## tetragonal CaMn2Ga2C (space group P4/mmm)
r2SCAN results
net magnetization: 0.00 μB/atom

## monoclinic KCu3WS4 (space group P2)
r2SCAN results
rigidity modulus: 11 GPa
tensile modulus: 28 GPa